protonolysis channel of the gas-phase AlCl3 + CH3C(O)OH reaction leading to Al(CH3C(O)O)Cl2 + HCl; r²SCAN-D4//ωB97X-D3(BJ); enthalpy of reaction at 298 K -70.3 kJ mol⁻¹
gas-phase protolysis B(CH3)3 + CH3C(O)OH → B(CH3)2(OC(CH3)(O)) + CH4; r²SCAN-D4//ωB97X-D3(BJ); enthalpy of reaction at 298 K -111.0 kJ mol⁻¹
reaction of MoO2Cl2 with HBr to form MoO2BrCl and HCl in the gas phase; PW6B95-D3(BJ)//ωB97X-D3(BJ) (remark: the same calculation in ωB97M-V missed its lab check on transition metals' reaction enthalpies); enthalpy of reaction at 298 K -5.6 kJ mol⁻¹
reaction of SnCl4 with CH3SH to form Sn(CH3S)Cl3 and HCl in the gas phase; ωB97M-V//ωB97X-D3(BJ); enthalpy of reaction at 298 K 11.8 kJ mol⁻¹; Gibbs free energy of reaction at 100 °C and 1 bar 13.0 kJ mol⁻¹; Gibbs free energy of reaction at 200 °C and 1 bar 13.8 kJ mol⁻¹; Gibbs free energy of reaction at 300 °C and 1 bar 14.4 kJ mol⁻¹; Gibbs free energy of reaction at 400 °C and 1 bar 15.1 kJ mol⁻¹
gas-phase ligand exchange YCp3 + AlCl3 → YCp2Cl + AlCpCl2; PW6B95-D3(BJ)//ωB97X-D3(BJ) (remark: not checked against measurements); enthalpy of reaction at 298 K 3.4 kJ mol⁻¹
reaction of AlH(C2H5)2 with H2 to form AlH2(C2H5) and C2H6 in the gas phase; PBE0-D3(BJ)//ωB97X-D3(BJ); enthalpy of reaction at 298 K -22.3 kJ mol⁻¹
gas-phase abstraction reaction of Ta(CH3)3Cl2 with CH3 to give Ta(CH3)3Cl and CH3Cl; PW6B95-D3(BJ)//ωB97X-D3(BJ) (remark: the same calculation in ωB97M-V missed its lab check on transition metals' reaction enthalpies; strong spin-orbit coupling is left out); enthalpy of reaction at 298 K 70.2 kJ mol⁻¹
exchange reaction TaH(CH3)3Cl(g) + BH3(g) → TaH2(CH3)3(g) + BH2Cl(g); r²SCAN-D4//ωB97X-D3(BJ) (remark: not checked against measurements); enthalpy of reaction at 298 K 80.0 kJ mol⁻¹